{"compound": "Pb2Hg2Zn3Te7", "space_group": "R3m", "method": "hybrid DFT (HSE06)", "remark": "without LO-TO splitting", "highest zone-center phonon frequency [cm⁻¹]": 170}
{"compound": "Mn2FeNi", "space_group": "Pmm2", "system": "at 4 GPa", "method": "DFT (PBEsol)", "remark": "without LO-TO splitting", "highest zone-center phonon frequency [cm⁻¹]": 345}
{"compound": "Ti2VSi2", "space_group": "P4/mbm", "system": "+1% uniaxial strain along [110]", "method": "DFT (PBEsol)", "remark": "without LO-TO splitting", "highest zone-center phonon frequency [cm⁻¹]": 485}
{"compound": "Pt7Au", "space_group": "Fm-3m", "method": "hybrid DFT (HSE06)", "remark": "without LO-TO splitting", "highest zone-center phonon frequency [cm⁻¹]": 198}